Calculated properties

The recoil ejection of Cl from the surface of initially bare α-Al2O3(0001), then modified (O replaced by 2 Cl: 2.9 per nm²) (kick along the outward normal to the Cl atom, which has 2 Cl-Al bonds to the surface and lies 0.24 Å below the highest atom, 1.37 nm² cell at 0 K, one trajectory after a recoil of 7.816 eV) was studied in r2SCAN molecular dynamics (remark: the fragment may still share charge with the slab where its flight was stopped), where its backward pull on the Cl atom 8.36 fs into the trajectory equals 2.91 eV/Å, its backward pull on the Cl atom 17.72 fs into the trajectory equals 2.84 eV/Å, its backward pull on the Cl atom 26.6 fs into the trajectory equals 2.29 eV/Å, its backward pull on the Cl atom 38.8 fs into the trajectory equals 1.62 eV/Å, its backward pull on the Cl atom 52.81 fs into the trajectory equals 0.93 eV/Å and its backward pull on the Cl atom 65.7 fs into the trajectory equals 0.63 eV/Å.

Within r2SCAN molecular dynamics, the recoil ejection of Cl from the surface of initially bare cubic TaN(100), then modified (N replaced by 3 Cl: 5.2 per nm²) (kick along the outward normal to the Cl atom, which has 4 Cl-Ta bonds to the surface and is outermost, 0.77 nm² cell at 0 K, one trajectory after a recoil of 5.059 eV) (remark: the fragment may still share charge with the slab where its flight was stopped) is found to have a backward pull on the Cl atom 10 fs into the trajectory of 1.71 eV/Å, a backward pull on the Cl atom 21.41 fs into the trajectory of 1.83 eV/Å, a backward pull on the Cl atom 34.43 fs into the trajectory of 1.47 eV/Å, a backward pull on the Cl atom 46.85 fs into the trajectory of 1.15 eV/Å, a backward pull on the Cl atom 63.48 fs into the trajectory of 0.72 eV/Å and a backward pull on the Cl atom 80.32 fs into the trajectory of 0.42 eV/Å.